First-principles data

HSE06 gives threefold oxygen vacancy next to the dopant in Sc-doped HfO$_2$ at Δμ(O) = −2.6 eV a defect relaxation energy for the first captured electron of 1.18 eV, an optical depth of the first trapped electron of 2.92 eV and an E$_{bind}$ of 0.913 eV.